Computed values

## cubic Ti-Ru-Pt compound TiRu₄Pt (F4̄3m)
DFT (LDA) results
DOS near E_F (about ±0.2 eV): 1.650 states/eV per atom

## tetragonal ScGeS (P4/nmm)
optB88-vdW results
DOS near E_F (about ±0.2 eV): 0.341 states/eV per atom

## hexagonal Ti₃Te (titanium telluride) (P6₃/mmc)
DFT (r2SCAN) results
DOS near E_F (about ±0.2 eV): 1.202 states/eV per atom
structural energy difference relative to the Pm3̄n form: 83.39 meV per atom

## Pd2AuZn3 (P4/mmm), at 5 GPa
DFT (r2SCAN) results
DOS near E_F (about ±0.2 eV): 0.277 states/eV per atom

## MoP (P-6m2), +1.5% biaxial strain in the (11-20) plane
HSE03 results
DOS near E_F (about ±0.2 eV): 0.316 states/eV per atom
average Fermi velocity: 7.338 10⁵ m/s
E_strained − E_unstrained: 10.33 meV per atom
mean in-plane normal stress in the tension-positive convention: 7.704 GPa

## trigonal Sn₂SiGe₃ (P3m1)
DFT (PBEsol) results
DOS near E_F (about ±0.2 eV): 0.063 states/eV per atom

## trigonal HfZrSnTe₆ (hafnium zirconium tin telluride) (P3m1)
DFT (LDA) results
DOS near E_F (about ±0.2 eV): 0.369 states/eV per atom

## tetragonal Mo₄ZrN₄ (molybdenum zirconium nitride) (I4/m)
HSEsol results
DOS near E_F (about ±0.2 eV): 0.334 states/eV per atom

## AuAgIn2O4 (P-6m2), at 4 GPa
DFT (PBEsol) results
DOS near E_F (about ±0.2 eV): 0.137 states/eV per atom

## tetragonal Fe-Ni-Al compound FeNi₃Al₄ (P4/mmm), (100) in-plane biaxial strain of +2.4%, no out-of-plane cell relaxation
rev-vdW-DF2 results
DOS near E_F (about ±0.2 eV): 0.606 states/eV per atom
E_strained − E_unstrained: 14.75 meV per atom
mean in-plane normal stress in the tension-positive convention: 8.008 GPa

## AuAg (P4/nmm)
HSEsol results
remark: doubtful: the k-mesh, or the interpolation on it, may be too coarse
DOS near E_F (about ±0.2 eV): 0.196 states/eV per atom
average Fermi velocity: 14.11 10⁵ m/s

## cubic NiGe (nickel germanide) (P2₁3)
rMS-RPBEl results
remark: doubtful: the average over energy may be far from the value at the Fermi level itself, and can even change the other way
DOS near E_F (about ±0.2 eV): 0.417 states/eV per atom

## trigonal Ta-W compound Ta₅W (P3̄m1), pressure: 16 GPa
rSCAN results
DOS near E_F (about ±0.2 eV): 1.018 states/eV per atom

## tetragonal Zr-Cu-Zn compound Zr₃CuZn₂ (P4/mmm)
PBEsol+SOC results
DOS near E_F (about ±0.2 eV): 0.872 states/eV per atom

## tetragonal Mo-Ru compound Mo₂Ru (I4/mmm)
revTPSS results
DOS near E_F (about ±0.2 eV): 1.221 states/eV per atom
average Fermi velocity: 4.205 10⁵ m/s

## hexagonal Y-Cu-Sn compound YCuSn (P6₃mc)
DFT (PBEsol) results
DOS near E_F (about ±0.2 eV): 0.162 states/eV per atom

## 1T-VTe₂ (P3̄m1)
r²SCAN+D3(BJ)+SOC results
DOS near E_F (about ±0.2 eV): 0.738 states/eV per atom
highest spin magnetic moment among all atomic sites: 1.605 μB
largest orbital moment magnitude on any atom: 0.049 μB

## Ba2SrCaAu (P4/mmm)
DFT (r2SCAN) results
DOS near E_F (about ±0.2 eV): 0.847 states/eV per atom
polarization-averaged intraband plasma energy: 2.401 eV
ω_p (basal plane): 2.446 eV
Drude ħω_p (c-axis component): 2.306 eV
direction-averaged ρλ: 35.91 10⁻¹⁶ Ω m²
basal-plane ρλ: 35.60 10⁻¹⁶ Ω m²

## hexagonal Mg-Pd-Zn compound MgPd₂Zn₃ (P6/mmm)
MGGAC results
DOS near E_F (about ±0.2 eV): 0.311 states/eV per atom

## Lu4CS3 (I4/mmm)
r²SCAN+SOC results
DOS near E_F (about ±0.2 eV): 0.272 states/eV per atom

## Pd4Zn3Al (I4/mmm)
r²SCAN+SOC results
DOS near E_F (about ±0.2 eV): 0.348 states/eV per atom

## orthorhombic Ca-Co-Ni-In compound Ca₂CoNiIn₄ (Amm2)
DFT (r2SCAN) results
remark: doubtful: a missing or small moment may come from starting with too little spin, or none
DOS near E_F (about ±0.2 eV): 0.638 states/eV per atom

## trigonal Ti₃S₂Se₄ (P3m1), -0.5% isotropic strain within the (0001) plane
HSE06+D3(BJ) results
DOS near E_F (about ±0.2 eV): 0.124 states/eV per atom
E_strained − E_unstrained: 0.560 meV per atom
mean in-plane normal stress in the tension-positive convention: -0.852 GPa

## Hf3BN (R3m)
hybrid DFT (HSE06) results
DOS near E_F (about ±0.2 eV): 0.464 states/eV per atom